Calculations on C$_4$TaTi$_7$ (R3m) with PBEsol yield an electronic DOS in a window of about ±0.4 eV centered on the Fermi energy of 0.568 states/eV per atom, a shear modulus (VRH average) of 71.93 GPa, a VRH-averaged elastic modulus E of 186.3 GPa, an elastic stiffness c11 of 280.3 GPa, an elastic stiffness c12 of 100.9 GPa and an elastic stiffness c13 of 72.62 GPa.
Calculations on Si2SnGe (Cc) (-1% uniaxial strain along [001]) with r²SCAN (remark: without LO-TO splitting) yield a highest phonon wavenumber at q = 0 (without LO–TO splitting) of 490 cm-1.
Calculations on GeIrMnMo (Imm2) with r2SCAN+rVV10 (remark: doubtful) yield an electronic DOS in a window of about ±0.4 eV centered on the Fermi energy of 0.323 states/eV per atom, a spin polarization near E$_F$ of 68.28 % and a maximum local spin moment of 3.226 μ_B.
With DSH, we obtain for Rb2CsKAg4Te4 (C2/m) a calculated band-gap energy of 1.8 eV.